Calculated properties

DFT (PBE) gives HfWN2 (P-6m2) (-2.4% biaxial strain in the (0001) plane) a strain normal to the (0001) plane of 1.907 %.
MACE-MPA-0 (machine-learned potential) gives Mn2SeSO8 (Amm2, #38) a volume of 13.5 Å³ per atom.
HSEsol predicts that Cu2CdSnO4 (P-3m1) has a net moment of 0.07 μB per atom.
WC predicts that SnSiO4 (P-6m2, #187) has a calculated smallest direct gap of 2.830 eV.